Calculated properties

Task: estimate the HSE result for Cu replacing Al ($\mathrm{Cu_{Al}}$) (site 2 of 2) in monoclinic Al$_{4}$Zr$_{2}$C$_{5}$ (C2/m, monoclinic) (on 1 of 12 sublattice sites).
Answer: density of states within about 0.4 eV of the Fermi level 0.219 states/eV per atom

Task: estimate the MACE-MPA-0 (machine-learned potential) result for neutral Sr on the Ba site ($\mathrm{Sr_{Ba}}$) in tetragonal Ba$_{4}$SrAu$_{2}$O$_{8}$ (I4/mmm, tetragonal) (30-atom cell, chemical potentials of the pure elements).
Answer: formation energy -0.29 eV